At the ωB97M-V//ωB97X-D3(BJ) level, the gas-phase dissociation IrMeF⁻ (rearranged) → IrF⁻ + CH3 (remark: not checked against measurements; unsure, as CCSD(T) disagrees; includes a large, rough spin-orbit shift; a ground state's spin is unsure) shows a reaction energy for dissociation at 0 K of 3.21 eV.

According to ωB97M-V//ωB97X-D3(BJ), the gas-phase dissociation CoCl2(NMe3)⁺ (in loosely held pieces) → CoCl(NMe3)⁺ + Cl (remark: not checked against measurements; a ground state's spin is unsure) has a reaction energy for dissociation at 0 K of 1.96 eV.

At the ωB97M-V//ωB97X-D3(BJ) level, the gas-phase dissociation SnCl(OEt)⁻ → SnCl⁻ + OEt (remark: not checked against measurements; a structure keeps a stray imaginary mode) shows a reaction energy for dissociation at 0 K of 3.15 eV.

According to ωB97M-V//ωB97X-D3(BJ), the gas-phase dissociation MoCp(CO)2(NO)⁻ → MoCp(CO)2 + NO⁻ (remark: not checked against measurements) has a reaction energy for dissociation at 0 K of 3.83 eV.

At the ωB97M-V//ωB97X-D3(BJ) level, the gas-phase dissociation ZrF4(PMe3)⁺ → ZrF4 + PMe3⁺ (remark: not checked against measurements) shows a reaction energy for dissociation at 0 K of 0.17 eV.

According to ωB97M-V//ωB97X-D3(BJ), the gas-phase dissociation SiF3(hfac)⁻ → SiF3⁻ + hfac (hfac: hexafluoroacetylacetonato) (remark: not checked against measurements) has a reaction energy for dissociation at 0 K of 4.97 eV.

At the ωB97M-V//ωB97X-D3(BJ) level, the gas-phase dissociation TiCl4(NMe3)⁻ → TiCl3(NMe3)⁻ + Cl (remark: not checked against measurements; far from the other functionals) shows a reaction energy for dissociation at 0 K of 4.13 eV.

According to ωB97M-V//ωB97X-D3(BJ), the gas-phase dissociation (SiMeCl2)2⁻ → CH3SiCl2SiCl2⁻ + CH3 (parent molecule: 1,1,2,2-tetrachloro-1,2-dimethyldisilane) (remark: not checked against measurements) has a reaction energy for dissociation at 0 K of 1.45 eV.

According to ωB97M-V//ωB97X-D3(BJ), the gas-phase dissociation SnMe3(iPr)⁺ → SnMe2(iPr) + CH3⁺ (remark: not checked against measurements) has a reaction energy for dissociation at 0 K of 4.93 eV.

At the ωB97M-V//ωB97X-D3(BJ) level, the gas-phase dissociation ZrH(NHMe)3⁺ → Zr(NHMe)3⁺ + H (remark: not checked against measurements) shows a reaction energy for dissociation at 0 K of 0.80 eV.

At the ωB97M-V//ωB97X-D3(BJ) level, the gas-phase dissociation V(O)Me3⁻ → VMe3⁻ + O (remark: not checked against measurements; unsure, as CCSD(T) disagrees) shows a reaction energy for dissociation at 0 K of 6.82 eV.

At the ωB97M-V//ωB97X-D3(BJ) level, bond cleavage in isolated SiH(NSi2H6)⁻ giving SiH + NSi2H6⁻ (remark: not checked against measurements) shows a reaction energy for dissociation at 0 K of 2.42 eV.